First-principles data

Crystal & Symmetry & Theory & Remark & Result \\
\hline
AlInAs$_2$(112) [P$\bar{4}$m2] [zincblende (110)] with a cadmium telluride (110) [F$\bar{4}$3m] overlayer & - & r²SCAN+rVV10 & - & ideal work of separation 0.458 J m⁻²; d$_{min}$ (film–substrate) 2.62 Å; interfacial dipole shift -0.0838 eV \\
Fm-3m Rb2O(110) on Fd-3m Si(111), fit 2 & - & r²SCAN+rVV10 & - & d$_{min}$ (film–substrate) 1.65 Å \\
Ti$_5$Al$_2$C$_3$(0001) [R$\bar{3}$m] on top of magnesium germanium arsenide (100) [I$\bar{4}$2d] & - & r²SCAN+rVV10 with HSE06 band edges & this method failed a lab check: a barrier's change between two metals on one substrate & n-type Schottky barrier 0.792 eV; p-type Schottky barrier 0.721 eV \\
hafnium oxide (111) [Fm$\bar{3}$m] on a lithium oxide (111) [Fm$\bar{3}$m] substrate & - & r²SCAN+rVV10 with HSE06 band edges & - & hole barrier from HfO$_2$ into Li$_2$O 0.138 eV; electron barrier from Li$_2$O into HfO$_2$ -1.10 eV \\
gold(111) [Fm$\bar{3}$m] on top of zinc diphosphide (001) [P4$_3$2$_1$2] & - & r²SCAN+rVV10 with HSE06 band edges & this method failed a lab check: a barrier's change between two metals on one substrate & n-type Schottky barrier 1.19 eV; p-type Schottky barrier 0.935 eV \\
2D heterostructure platinum diselenide/germanium selenide & - & r²SCAN+rVV10 with HSE06 band edges & - & electron barrier from GeSe into PtSe$_2$ -0.777 eV \\
disilicon dinitride oxide (110) [Cmc2$_1$] with a dimolybdenum carbide (010) [Pbcn] overlayer & - & r²SCAN+rVV10 & - & d$_{min}$ (film–substrate) 1.85 Å; interfacial dipole shift -0.0366 eV \\
germanium telluride (110) [Fm$\bar{3}$m] with a PZT 50/50 (100) [I4mm] [perovskite (110)] overlayer, coincidence cell 2 & - & r²SCAN+rVV10 & - & ideal work of separation 0.938 J m⁻²; d$_{min}$ (film–substrate) 1.87 Å; interfacial dipole shift -0.454 eV \\
niobium dioxide (101) [I4$_1$/a] with a Si$_2$CN$_4$(100) [Aea2] overlayer & - & r²SCAN+rVV10 & - & ideal work of separation 1.46 J m⁻²; d$_{min}$ (film–substrate) 1.64 Å; interfacial dipole shift 1.60 eV \\
hafnium disulfide (0001) [P$\bar{3}$m1] with a barium metasilicate (001) [P2$_1$2$_1$2$_1$] overlayer & - & r²SCAN+rVV10 & - & ideal work of separation 0.294 J m⁻²; d$_{min}$ (film–substrate) 3.00 Å; interfacial dipole shift -0.307 eV \\
barium orthovanadate (0001) [R$\bar{3}$m] with a Ti$_2$AlN(0001) [P6$_3$/mmc] overlayer & - & r²SCAN+rVV10 & this method failed a lab check: work of separation & ideal work of separation 1.30 J m⁻² \\
Co$_3$Fe$_5$ & Im$\bar{3}$m, No. 229 & r2SCAN & - & atomic volume 11.4 Å3/atom \\